Calculated properties

[r2SCAN] BiSb3Te6, I_Te center (site 2 of 6) in a sheet, 1 out of 12 (remark: doubtful: it includes the strain energy of another functional's geometry): energy of substitution = 0.26 eV
[PET-OMat-S+D3(BJ) (machine-learned potential)] CuPt-ordered GaP0.5As0.5, neutral Vac_Ga center (next to 3 As and 1 P), pure-element reservoirs, 28-atom supercell: formation enthalpy = 3.15 eV
[SevenNet-0 (machine-learned potential)] W3TaS8 (space group Pmm2), neutral Vac_S center (site 4 of 4), pure-element reservoirs, 24-atom supercell (remark: doubtful: it includes the strain energy of another functional's geometry): formation enthalpy = 2.65 eV
[LDA (VWN)] r-BN, 2D sheet, 1-layer-thick film: me* = 0.92 m_0
[PBEsol] CuAu-ordered InAgSe2: B0 = 54 GPa; vs measured: InAgSe2 (chalcopyrite, I-42d): bulk modulus = 42 GPa
[PBEsol] ordered Hg0.4Zn0.6Te0.2S0.4Se0.4 (space group Pm) (remark: doubtful: it includes the strain energy of another functional's geometry): formation energy from the elements = -0.42 eV atom⁻¹
[WC] PdAu2 (space group I4/mmm), (001) surface, 12.1 Å film (remark: doubtful: it includes the strain energy of another functional's geometry): surface energy per unit area = 1.46 J/m2
[PBE] Cd12Se9Te2S (space group Cm): atomic volume = 30.5 Å3/atom
[r2SCAN] WTaO4 (space group Cmmm): lattice parameter a = 7.025 Å, b = 7.062 Å, lattice parameter c = 2.768 Å, calculated density = 10.37 g cm⁻³, mean NN distance = 1.995 Å, minimum nearest-neighbour distance = 1.979 Å
[r2SCAN] NbTi3Zr2 (space group P-6m2): density of electronic states g(E) within roughly 0.4 eV on either side of the Fermi level = 1.144 states/eV per atom
[r2SCAN] In3AsSb2 (100) surface (space group I-4m2), film thickness 6.8 Å: surface energy per unit area = 0.50 J/m2
[r2SCAN] shandite Sn2Rh3S2: lattice parameter a = 5.693 Å, lattice parameter c = 13.32 Å; vs measured: a = 5.627, c = 13.307 Å (trigonal)